[DFT-r2SCAN] BaMnO3 (R3m), +4.5% biaxial strain in the (0001) plane, other dimensions held: average nearest-neighbour interatomic distance = 2.126 Å, shortest center-to-vertex distance in the Ba coordination polyhedron = 2.913 Å, maximum first-shell Ba–neighbour separation r_max = 3.067 Å
[DFT-r2SCAN] FeSTeTi6 (No. 174), in the unit cell of Zr6FeTeS: average nearest-neighbour interatomic distance = 2.647 Å, average nearest-neighbor distance at the 2-coordinate Ti site = 2.599 Å
[DFT-PBEsol] InGaPAs (Pm), +3% biaxial strain in the (100) plane, other dimensions held: average nearest-neighbour interatomic distance = 2.490 Å, shortest center-to-vertex distance in the In coordination polyhedron = 2.578 Å, maximum first-shell In–neighbour separation r_max = 2.669 Å
[DFT-PBE] Fe6Ge6Zr (No. 191), +4.5% shear deformation between [1-100] and [11-20]: average nearest-neighbour interatomic distance = 2.519 Å, shortest center-to-vertex distance in the Ge coordination polyhedron = 2.476 Å, maximum first-shell Ge–neighbour separation r_max = 2.770 Å